* fluorinated β-Ga2O3(010), with 11.6 F per nm², ligand transfer F* + SiHCl(CH3)2 → H* + SiFCl(CH3)2, which hands H to a top Ga atom (originally bonded to 3 F and 2 O), 1.37 nm² cell: r2SCAN+rVV10 (remark: the surface is metastable, as it has a lower form) r(H–Ga) for the newly formed bond, product 1.52 Å